| Crystal | Space group | System | Functional | Remark | Result |
|---|---|---|---|---|---|
| α-alumina | R-3c, #167 | Fe_{Al} center, 1 × 10^20 defects per cm^3, each with charge +2 and 3 unpaired electrons, no scattering by free carriers, mean over crystal directions | HSE06 (partly with r2SCAN force constants) + T-matrix and Boltzmann transport | the same calculation in r2SCAN missed its lab check on dopants that give free carriers; leaves out scattering by the defect's spin or reorientation | lattice thermal conductivity κL at 300 K in the mass-only approximation for defect scattering 34.6 W/(m K) |
| the gas-phase dissociation ReO2Br⁻ → ReO2 + Br⁻ | - | - | ωB97M-V//ωB97X-D3(BJ) | not checked against measurements | fragmentation energy at 0 K 3.43 eV |
| process SiHClBrI(g) + e⁻ → SiHBrI(g) + Cl⁺(g) + 2e⁻ | - | - | ωB97M-V//ωB97X-D3(BJ) | not checked against measurements | thermochemical threshold at 0 K 17.59 eV |
| gaseous c-C3F6O | - | name: hexafluoropropylene oxide | r2SCAN-D4//ωB97X-D3(BJ) | not checked against measurements | IP_ad (cation rearranges during geometry optimization) 10.41 eV; adiabatic electron affinity (rearranged anion) 2.04 eV; vertical detachment energy of the rearranged anion 4.60 eV |